Calculated properties

## a-HfO2 with an OH site density of 6.7 sites/nm², reaction SiMe3Cl → SiMe3* + Cl* (SiMe3Cl = chlorotrimethylsilane), 1.19 nm² cell
r2SCAN+rVV10 results
remark: one patch of a glass that a learned potential made
Bader charge of the reacting Hf atom at the transition state: 2.68 e
Bader charge of the reacting O atom at the transition state: -1.37 e
Bader charge of the reacting Si atom at the transition state: 2.95 e
Bader charge of the reacting Cl atom at the transition state: -0.77 e